At the r²SCAN+rVV10 level, the (011) surface of BaSnS3 (Pnma) shows a surface energy of 0.56 J/m2. At the r2SCAN level, the (10-10) surface of Hf5NbC6 (P3112) shows a surface energy of 3.74 J/m2. According to r²SCAN+rVV10, a (211)-oriented surface of Sc₅Se₆S₂ (P4₃32) has a surface energy of 0.58 J/m2. At the r²SCAN+rVV10 level, a (112)-oriented surface of Li₇CuGa₈S₁₆ (P4̄) shows a surface energy of 0.75 J/m2. According to r2SCAN, the (11-1) surface of Zn7Be24GeTe32 (Cm) has a surface energy of 0.33 J/m2. According to r2SCAN, the (0001) surface of Ba3Sr3CuSb2 (P-62m) has a surface energy of 0.47 J/m2. At the r2SCAN level, the (001) surface of Rb3BO4 (P21/c) shows a surface energy of 0.29 J/m2. According to r2SCAN, a (112̄0)-oriented surface of YCuAl (P6̄2m) has a surface energy of 1.46 J/m2. According to r2SCAN, a (010)-oriented surface of Na₈SrZnW₂N₈ (P1) has a surface energy of 0.40 J/m2. At the r²SCAN+rVV10 level, a (011)-oriented surface of La₃Sb₂N (Pnma) shows a surface energy of 0.90 J/m2. At the r²SCAN+rVV10 level, a (0001)-oriented surface of InSe (P3̄m1) shows a surface energy of 0.13 J/m2. At the r2SCAN level, a (103)-oriented surface of BiTh₂O₂ (I4/mmm) shows a surface energy of 0.92 J/m2. According to PBEsol, a (0001)-oriented surface of Hf₇N₇Te₃ (P6̄m2) has a surface energy of 0.65 J/m2. According to r2SCAN, a (230)-oriented surface of ZnBeSi₂N₄ (Pc) (remark: may be polar) has a surface energy of 2.51 J/m2. At the r2SCAN level, the (001) surface of WIr (P2/m) shows a surface energy of 1.65 J/m2. At the r2SCAN level, the (01-18) surface of Mg2HfZrN4 (R-3m) shows a surface energy of 1.31 J/m2. At the r2SCAN level, a (011̄9)-oriented surface of Ba₅Si₄O₈Cl₁₀ (P3̄m1) shows a surface energy of 0.44 J/m2. According to r2SCAN, a (101)-oriented surface of TmRhGe (Pnma) has a surface energy of 1.32 J/m2. According to PBEsol, the (2-1-14) surface of NaLiHfZr3N6 (P3112) has a surface energy of 1.15 J/m2. At the r2SCAN level, the (10-10) surface of hexagonal MnFeP (P-62m) shows a surface energy of 1.83 J/m2. At the r²SCAN+U+rVV10 level, a (21̄0)-oriented surface of Ni(BF₄)F (P1̄) shows a surface energy of 0.49 J/m2. According to r2SCAN, a (001)-oriented surface of K₂Li₂CuGaSe₄ (Ibam) (remark: may be polar) has a surface energy of 0.83 J/m2. At the r2SCAN level, a (120)-oriented surface of Li₂MgNi₂CuAs₃ (Amm2) (spin polarisation off) shows a surface energy of 0.94 J/m2. According to r2SCAN, the (2-1-14) surface of NaLiZr4N6 (P3112) has a surface energy of 1.13 J/m2.